Simulation summary

NiPd<sub>3</sub> (No. 129) by PBEsol → mean density of states in a window of roughly ±0.2 eV centred on E<sub>F</sub> 1.762 states/eV per atom, spin polarization around the Fermi energy -35.05 %, largest atomic spin magnetic moment 0.758 μ_B, μ<sub>orb</sub> of the most magnetic element 0.068 μ_B
SnTe<sub>3</sub> (No. 129), starting from the P21/m structure by r2SCAN+rVV10 → mass density 6.580 g cm⁻³, mean nearest-neighbor separation 3.083 Å, length of lattice vector a 4.407 Å, unit-cell parameter c 13.03 Å, shortest interatomic distance involving Sn 3.049 Å
Cd3ZnS3Se (P4/mmm) by PET-MAD-S 1.6 (machine-learned potential) → cell volume per atom 20.0 A^3/atom
Ti₂SiPTe₂ (P4̄m2) by rVV10 → cell volume per atom 20.9 A^3/atom